[r2SCAN meta-GGA] SnPt2Se6, In substituting for Sn in a sheet, 1 in 4: cell parameter a = 6.489 Å, vertical distance between the top and bottom atoms = 2.807 Å, mean dopant–neighbour distance over the 6 closest atoms = 2.730 Å, change in the in-plane area per atom = 0.349 %
[r2SCAN+D3(BJ)] HfTiSe3Te (P2_1/m), Nb incorporated on the Ti sublattice, 1 in 4: cell parameter a = 6.409 Å, b-axis lattice constant = 3.689 Å, length of lattice vector c = 12.65 Å, mean dopant–neighbour distance over the 6 closest atoms = 2.620 Å, ΔV/V (per-atom volumes) = -0.014 %
[r2SCAN meta-GGA] Ga2GeO5 (Pnnm), B incorporated on the Ga sublattice (5-fold site), 1 in 8: cell parameter a = 8.104 Å, b-axis lattice constant = 8.571 Å, length of lattice vector c = 5.684 Å, ΔV/V (per-atom volumes) = 0.176 %
[DFT (PBEsol)] FeSi-type PtAl, Mn incorporated on the Pt sublattice, 3.12% Mn: cell parameter a = 4.869 Å, mean dopant–neighbour distance over the 7 closest atoms = 2.659 Å, ΔV/V (per-atom volumes) = 0.049 %
[r2SCAN meta-GGA] ordered Ga0.4Al0.6P (C2), Si incorporated on the Al sublattice (site 2 of 2), 1 in 9: cell parameter a = 12.18 Å, b-axis lattice constant = 5.468 Å, length of lattice vector c = 8.613 Å, mean dopant–neighbour distance over the 4 closest atoms = 2.278 Å, ΔV/V (per-atom volumes) = -1.132 %
[DFT (PBEsol)] Hf3VZn8 (Cm), Al substituting for Zn (site 2 of 4), 1 in 24: cell parameter a = 8.753 Å, b-axis lattice constant = 5.053 Å, length of lattice vector c = 8.781 Å, mean dopant–neighbour distance over the 6 closest atoms = 2.563 Å, ΔV/V (per-atom volumes) = 0.259 %
[r2SCAN meta-GGA] Ag2CdSnSe4 (Pm), Cl incorporated on the Se sublattice (site 1 of 4), 6.25% Cl: cell parameter a = 7.021 Å, b-axis lattice constant = 4.338 Å, length of lattice vector c = 7.445 Å, mean dopant–neighbour distance over the 4 closest atoms = 2.763 Å, ΔV/V (per-atom volumes) = 0.231 %
[r2SCAN meta-GGA] ScHf2Si2 (P4/mbm), Sn incorporated on the Si sublattice, 1 in 12: cell parameter a = 7.074 Å, length of lattice vector c = 3.712 Å, mean dopant–neighbour distance over the 9 closest atoms = 2.857 Å, ΔV/V (per-atom volumes) = 1.925 %
[r2SCAN meta-GGA] Au3TaSe4 (P-43m), Zr incorporated on the Ta sublattice, 1 in 4: cell parameter a = 6.094 Å, mean dopant–neighbour distance over the 4 closest atoms = 2.599 Å, ΔV/V (per-atom volumes) = 0.758 %
[r2SCAN+D3(BJ)] Hf4S2Se5Te (Pm): cell parameter a = 6.479 Å, b-axis lattice constant = 3.751 Å, length of lattice vector c = 12.60 Å
[r2SCAN meta-GGA] NaBaIrH6 (F-43m), Ti incorporated on the Ir sublattice, 1 in 4: cell parameter a = 7.829 Å, mean dopant–neighbour distance over the 6 closest atoms = 1.851 Å, ΔV/V (per-atom volumes) = 1.722 %
[r2SCAN meta-GGA] Pt9CuZn2 (P4/mmm), Mg substituting for Zn, 1 in 8: cell parameter a = 3.887 Å, length of lattice vector c = 11.66 Å, mean dopant–neighbour distance over the 12 closest atoms = 2.768 Å, ΔV/V (per-atom volumes) = 0.219 %
[DFT (PBEsol)] TlHSnF6 (P1), Nb incorporated on the Sn sublattice, 1 in 4: cell parameter a = 4.881 Å, b-axis lattice constant = 5.670 Å, length of lattice vector c = 5.866 Å, mean dopant–neighbour distance over the 6 closest atoms = 2.002 Å, ΔV/V (per-atom volumes) = 2.962 %
[r2SCAN meta-GGA] Ba5Ag (P4/mmm): cell parameter a = 4.228 Å, length of lattice vector c = 18.36 Å, density = 4.021 g/cc, mean NN distance = 3.890 Å, min. internuclear distance = 3.552 Å
[r2SCAN meta-GGA] V2GaC MAX phase, Co incorporated on the Ga sublattice, 1 in 8: cell parameter a = 2.909 Å, length of lattice vector c = 12.78 Å, mean dopant–neighbour distance over the 12 closest atoms = 2.789 Å, ΔV/V (per-atom volumes) = -0.623 %
[r2SCAN meta-GGA] TiHg2Cd (P4/mmm): cell parameter a = 4.402 Å, length of lattice vector c = 4.151 Å
[r2SCAN meta-GGA] V3Mn2Fe (P4/mmm) (remark: doubtful): cell parameter a = 2.983 Å, length of lattice vector c = 8.975 Å
[r2SCAN meta-GGA] La3IrPt2 (C2/m): cell parameter a = 13.92 Å, b-axis lattice constant = 4.598 Å, length of lattice vector c = 9.802 Å, density = 10.58 g/cc, mean NN distance = 2.913 Å, conventional-cell β = 91.05 °
[r2SCAN meta-GGA] Na2MoF6 (P-31m): cell parameter a = 5.423 Å, length of lattice vector c = 4.683 Å, density = 3.563 g/cc, mean NN distance = 2.036 Å, nearest-neighbor distance averaged over F atoms = 1.971 Å
[r2SCAN meta-GGA] Au4Cu (I4/mmm): cell parameter a = 2.874 Å, length of lattice vector c = 19.78 Å
[r2SCAN meta-GGA] Hf2ZrN2 (R3m): cell parameter a = 3.214 Å, length of lattice vector c = 23.75 Å
[r2SCAN meta-GGA] Sr2Pd3InGe4 (C222), Al incorporated on the Ge sublattice (site 2 of 3), 1 in 12: cell parameter a = 6.151 Å, b-axis lattice constant = 6.185 Å, length of lattice vector c = 10.85 Å, mean dopant–neighbour distance over the 4 closest atoms = 2.523 Å, ΔV/V (per-atom volumes) = -0.214 %
[r2SCAN meta-GGA] CoRhAs2 (P2_1/m): cell parameter a = 5.475 Å, b-axis lattice constant = 3.528 Å, length of lattice vector c = 5.955 Å, density = 9.001 g/cc, mean NN distance = 2.347 Å, conventional-cell β = 90.25 °
[r2SCAN meta-GGA] TaCu5 (P4/mmm): cell parameter a = 2.730 Å, length of lattice vector c = 10.14 Å, density = 10.95 g/cc, mean NN distance = 2.523 Å, min. internuclear distance = 2.479 Å